{"compound": "adsorbed AlHBr₂ on Al-terminated Al₃Ta(110)", "method": "RPBE//rev-vdW-DF2", "remark": "the same calculation in rev-vdW-DF2 missed its lab check", "adsorption energy (negative values indicate binding) [eV]": -1.60, "formation energy (reference species: Al(s), HBr(g), H₂(g)) [eV]": -3.23}
{"compound": "HexSH adsorbed on amorphous SiO2 with 2.1 OSiMe3 and 2.1 OH per nm²", "system": "coverage 0.69 per nm², intact", "method": "RPBE-D3//r2SCAN+rVV10", "remark": "not checked against measurements; one small patch, and a learned potential made the glass; the surface is metastable, as it has a lower form", "E_ads (negative for stable adsorption) [eV]": -0.62}
{"compound": "SiMe4 adsorbed on bare NiAl(110)", "system": "molecular adsorbate, areal density 1.08 nm⁻²", "method": "vdW-DF2", "remark": "the same calculation in r2SCAN+rVV10 missed its lab check", "E_ads (negative for stable adsorption) [eV]": -0.33}
{"compound": "AlHCl₂(ads) on Ir(111)", "method": "r2SCAN+rVV10//rev-vdW-DF2", "remark": "the same calculation in rev-vdW-DF2 missed its lab check; a bond is so stretched that an adsorbate may be little more than its pieces", "adsorption energy (negative values indicate binding) [eV]": -3.62, "formation energy (reference species: Al(s), HCl(g), H₂(g)) [eV]": -5.29}
{"compound": "HfCp2Cl2 adsorbed on Si(100)-(2×1), with one H on each dimer atom", "system": "coverage 0.85 per nm², intact", "method": "rev-vdW-DF2//r2SCAN+rVV10", "remark": "not checked against measurements", "E_ads (negative for stable adsorption) [eV]": -0.54}
{"compound": "TiCl₄ adsorbed on the fluorinated m-ZrO₂(1̄11) surface with a surface F density of 18.0 nm⁻²", "system": "molecular adsorbate, areal density 0.75 nm⁻²", "method": "ωB97M-V//r2SCAN+rVV10", "remark": "not checked against measurements; partly dissociated, with a bond stretched by over 18%; the surface is metastable, as it has a lower form; a bond of the surface opens", "E_ads (negative for stable adsorption) [eV]": -1.04}
{"compound": "CH3 adsorbed on Mo(110) precovered with 6.2 Br per nm²", "system": "1.12 nm² cell", "method": "r2SCAN+rVV10//rev-vdW-DF2", "remark": "the same calculation in rev-vdW-DF2 missed its lab check on clean surfaces", "adsorption energy (negative values indicate binding) [eV]": -2.21, "change in E_ads with respect to the pristine surface (positive = less strongly bound) [eV]": 0.44}
{"compound": "tricarbonyl(2,3-dimethylbutadiene)ruthenium adsorbed on β-Si3N4(0001) with 6.0 F and 6.0 NH per nm²", "system": "coverage 0.67 per nm², intact", "method": "HSE06-D3//r2SCAN+rVV10", "remark": "not checked against measurements", "E_ads (negative for stable adsorption) [eV]": -0.64}
{"compound": "Al(iPr-amd)(C2H5)2 adsorbed on Al/Co-terminated CoAl(110)", "system": "iPr-amd: N,N'-diisopropylacetamidinate", "method": "RPBE//rev-vdW-DF2", "remark": "the same calculation in rev-vdW-DF2 missed its lab check; some starts fell apart, so it may be short-lived", "adsorption energy (negative values indicate binding) [eV]": 1.35, "formation energy taking Al(s), CH₄(g), NH₃(g) and H₂(g) as the reference states [eV]": 11.92}
{"compound": "SiH₃CH₃(ads) on Si-terminated t-MoSi₂(112) (F precoverage = 14.5 nm⁻²)", "system": "in-plane cell area 1.24 nm²", "method": "r2SCAN+rVV10//rev-vdW-DF2", "remark": "the same calculation in rev-vdW-DF2 missed its lab check on clean surfaces; the surface itself rearranges; the layer has a lower arrangement that the search missed; may include a further rebuilding of the surface", "adsorption energy (negative values indicate binding) [eV]": -0.29, "change in E_ads with respect to the pristine surface (positive = less strongly bound) [eV]": 0.03}
{"compound": "NH₃ adsorption on Ni-terminated δ-Ni₂Si(100), axes ordered b < a < c", "method": "r2SCAN+rVV10//rev-vdW-DF2", "remark": "the same calculation in rev-vdW-DF2 missed its lab check", "adsorption energy (negative values indicate binding) [eV]": -1.37}
{"compound": "CH4 adsorbed on Hf/N-terminated HfN(100)", "method": "rev-vdW-DF2", "remark": "this method missed its lab check; the program warned about an electronic state", "adsorption energy (negative values indicate binding) [eV]": -0.21}
{"compound": "AlCl₃ on a-HfO₂ with 6.7 F per nm²", "system": "molecular adsorbate, areal density 0.84 nm⁻²", "method": "rev-vdW-DF2//r2SCAN+rVV10", "remark": "not checked against measurements; one small patch, and a learned potential made the glass; counts from the monomer, though the vapour can be largely dimers; the surface is metastable, as it has a lower form", "E_ads (negative for stable adsorption) [eV]": -1.95}
{"compound": "O on Cl-saturated Ge(100)-2×1 (one Cl per dimer atom)", "system": "adsorbate surface density 0.78 × 10¹⁸ m⁻²", "method": "rev-vdW-DF2//r2SCAN+rVV10", "remark": "not checked against measurements; a bond of the surface opens", "E_ads (negative for stable adsorption) [eV]": -5.52, "Ead referenced to 0.5 O₂ [eV]": -2.44}
{"compound": "Mo(CO)6 adsorbed on bare Rh(111)", "system": "coverage 1.01 per nm², intact", "method": "vdW-DF2", "remark": "the same calculation in r2SCAN+rVV10 missed its lab check; at best metastable, as a reacted form is lower in r2SCAN+rVV10", "E_ads (negative for stable adsorption) [eV]": -0.40}
{"compound": "Si₂Cl₆/HfSi(210) (Si termination, lattice parameters b < c < a)", "method": "rev-vdW-DF2", "remark": "this method missed its lab check; a pose with a barely broken bond is lower; some starts fell apart, so it may be short-lived", "adsorption energy (negative values indicate binding) [eV]": -1.58, "ΔEf (vs. HCl(g), SiH₄(g), H₂(g)) [eV]": -6.32}
{"compound": "Cr(CO)₆ adsorbed at the bare (101) facet of anatase-phase TiO₂", "system": "molecular adsorbate, areal density 0.86 nm⁻²", "method": "rev-vdW-DF2//r2SCAN+rVV10", "remark": "not checked against measurements", "E_ads (negative for stable adsorption) [eV]": -0.60}
{"compound": "NiCp2 adsorbed on Ni/Si-terminated NiSi(111) precovered with 2.6 H per nm²", "system": "in-plane cell area 1.54 nm²", "method": "rev-vdW-DF2", "remark": "this method missed its lab check on clean surfaces", "adsorption energy (negative values indicate binding) [eV]": -1.55, "change in E_ads with respect to the pristine surface (positive = less strongly bound) [eV]": 0.36}
{"compound": "Ti(N(CH3)2)2Cl2 adsorbed on Al-terminated Al3Ti(110)", "method": "r2SCAN+rVV10//rev-vdW-DF2", "remark": "the same calculation in rev-vdW-DF2 missed its lab check", "adsorption energy (negative values indicate binding) [eV]": -2.30, "formation energy (reference states: Ti(s), CH₄(g), NH₃(g), HCl(g), H₂(g)) [eV]": -1.99}
{"compound": "NO on the bare ruthenium (0001) surface", "system": "molecular adsorbate, areal density 0.99 nm⁻²", "method": "vdW-DF2", "remark": "the same calculation in r2SCAN+rVV10 missed its lab check", "E_ads (negative for stable adsorption) [eV]": -2.25}
{"compound": "MoO₂Cl₂/bixbyite-In₂O₃(111) (clean surface)", "system": "molecular adsorbate, areal density 0.56 nm⁻²", "method": "HSE06-D3//r2SCAN+rVV10", "remark": "not checked against measurements; at best metastable, as a reacted form is lower in r2SCAN+rVV10", "E_ads (negative for stable adsorption) [eV]": -2.11}
{"compound": "WF6 adsorbed on bare GaN(10-10)", "system": "coverage 1.01 per nm², intact", "method": "RPBE-D3//r2SCAN+rVV10", "remark": "not checked against measurements; partly dissociated, with a bond stretched by over 18%", "E_ads (negative for stable adsorption) [eV]": -1.73}
{"compound": "CH₃I adsorbate on a hydroxylated α-Al₂O₃(0001) surface with a bridging OH coverage of 15.3 per nm²", "system": "molecular adsorbate, areal density 0.73 nm⁻²", "method": "rev-vdW-DF2//r2SCAN+rVV10", "remark": "not checked against measurements", "E_ads (negative for stable adsorption) [eV]": -0.41}
{"compound": "SiH₂Cl₂ on Si-terminated CoSi₂(111) with a preadsorbed CH₂CHCH₂ density of 6.3 × 10¹⁴ cm⁻²", "system": "in-plane cell area 1.12 nm²", "method": "RPBE//rev-vdW-DF2", "remark": "the same calculation in rev-vdW-DF2 missed its lab check on clean surfaces; the surface itself rearranges; the search may have missed a lower arrangement of the layer", "adsorption energy (negative values indicate binding) [eV]": 0.17, "change in E_ads with respect to the pristine surface (positive = less strongly bound) [eV]": -0.02}
{"compound": "Hf(NMe2)4 adsorbed on Si0.5Ge0.5(100)-(2×1), with one H on each dimer atom", "system": "molecular adsorbate, areal density 0.82 nm⁻²", "method": "RPA+rSE@PBEsol//r2SCAN+rVV10", "remark": "not checked against measurements; one random arrangement of the alloy", "E_ads (negative for stable adsorption) [eV]": -0.68}
{"compound": "GeH₄ on fluorinated wurtzite ZnO(101̄0) with 11.9 F/nm²", "system": "molecular adsorbate, areal density 0.75 nm⁻²", "method": "ωB97M-V//r2SCAN+rVV10", "remark": "not checked against measurements; the surface is metastable, as it has a lower form", "E_ads (negative for stable adsorption) [eV]": -0.33}
{"compound": "HfCl₄ adsorbed on TiN(111) with a full monolayer of O at the next N lattice sites and 1/3 ML H bonded to the O", "system": "molecular adsorbate, areal density 1.08 nm⁻²", "method": "RPA@PBEsol//r2SCAN+rVV10", "remark": "not checked against measurements; an idealized termination", "E_ads (negative for stable adsorption) [eV]": -1.15}
{"compound": "Ti(NMe2)4 adsorbed on bare amorphous InGaZnO4", "system": "coverage 0.86 per nm², intact", "method": "ωB97M-V//r2SCAN+rVV10", "remark": "not checked against measurements; one small patch, and a learned potential made the glass; at best metastable, as a reacted form is lower in r2SCAN+rVV10", "E_ads (negative for stable adsorption) [eV]": -3.51}
{"compound": "H adatom on a bare GaSb(110) slab", "system": "adsorbate surface density 0.63 × 10¹⁸ m⁻²", "method": "RPBE-D3//r2SCAN+rVV10", "remark": "the same calculation in r2SCAN+rVV10 missed its lab check; a self-trapped state could be lower; the gap nearly closes, so it's sensitive to the cell and method", "E_ads (negative for stable adsorption) [eV]": -1.80, "Ead referenced to 0.5 H₂ [eV]": 0.49}
{"compound": "SiH3Cl adsorbed on Si-terminated NiSi2(111) precovered with 2.6 dmap per nm²", "system": "1.54 nm² cell, dmap: 1-dimethylamino-2-propoxide", "method": "RPBE//rev-vdW-DF2", "remark": "the same calculation in rev-vdW-DF2 missed its lab check on clean surfaces; an adsorbed state may be short-lived", "adsorption energy (negative values indicate binding) [eV]": 0.54}
{"compound": "adsorbed HCHO on Si-terminated TaSi₂(101̄2)", "method": "optB88-vdW//rev-vdW-DF2", "remark": "the same calculation in rev-vdW-DF2 missed its lab check; the surface itself rearranges", "adsorption energy (negative values indicate binding) [eV]": -2.04, "ΔEf (vs. CH₄(g), H₂O(g), H₂(g)) [eV]": 0.22}
{"compound": "SiMe3Cl adsorbed on bare Cu(111)", "system": "coverage 1.14 per nm², intact", "method": "vdW-DF2", "remark": "the same calculation in r2SCAN+rVV10 missed its lab check", "E_ads (negative for stable adsorption) [eV]": -0.39}